Calculated properties

crystal	symmetry	functional	theoretical band gap [eV]
Ni5S8	F-43m	HSE06 hybrid DFT	0.00
CoLaCa	P-3m1	r2SCAN meta-GGA	0.00
RuVGe	P-3m1	r2SCAN meta-GGA	0.00
KGd(SO4)2	P-1	HSE06 hybrid DFT	7.38
Rb4AgF5	I4	HSE06 hybrid DFT	4.75
In<sub>5</sub>LiCl<sub>6</sub>	C2/m	r2SCAN+rVV10	0.78
Na<sub>2</sub>SO<sub>4</sub>	Pnma	HSE06 hybrid DFT	7.19
Ca2NiCoN2	Pmmm	HSE06 hybrid DFT	0.78